| compound | space group | case | functional | result |
|---|---|---|---|---|
| Al₆CuCa | P4/mmm, no. 123 | - | HSE06 | average DOS within approximately ±0.2 eV of the Fermi level 0.213 states/eV per atom |
| Li2Nb2Se3S | P3m1 | +1.5% uniaxial strain along [11-20] | optB88-vdW | calculated lowest direct band-gap energy E_dir 1.112 eV |
| WV₄Ti | F4̄3m, no. 216 | - | PBEsol+DMFT | largest paramagnetic-state d-shell local moment at long times 0.208 μB; maximum short-time (τ = 0) d-shell moment 1.871 μB; quasiparticle mass enhancement 1.182 |
| Cr2S3Se | P3m1 | at 4 GPa | rVV10 | minimum optical phonon frequency ω_min at the Γ point (imaginary modes negative) 39.16 cm^-1 |